Simulation summary

Q: What does DFT (r2SCAN) give for cubic PdAg (Pm3̄m, No. 221)?
A: The mean Fermi velocity is 5.316 10⁵ m/s.

Q: What does Stillinger-Weber (force field) give for Cd3Zn3SeTe5 (P3m1) (at 1 GPa) (remark: without LO-TO splitting)?
A: The highest zone-center phonon frequency is 293 cm-1.

Q: What does DFT (PBEsol) give for tetragonal LiAgGa₂S₄ (I4̄, No. 82) (constrained to the LiAgGa₂Se₄ lattice)?
A: The calculated band gap is 1.41 eV.

Task: estimate the DFT (r2SCAN) result for rhombohedral WAg₅ (R32, No. 155).
Answer: density of states within about 0.2 eV of the Fermi level 0.918 states/eV per atom